DFT results

[strained cells' stresses (r2SCAN)] Cu2InAlTeS3 in P1: longitudinal modulus, as AMSET was given it = 108 GPa